K3CoGe2O7 (C2/c) by r2SCAN meta-GGA => calculated gap between filled and empty bands at the mesh's k-points, which can be wider than the band gap (0 if under 0.1 eV) 0.81 eV
triclinic Li4Mn3O6 (P1) by PBE+U => calculated gap between filled and empty bands at the mesh's k-points, which can be wider than the band gap (0 if under 0.1 eV) 0.00 eV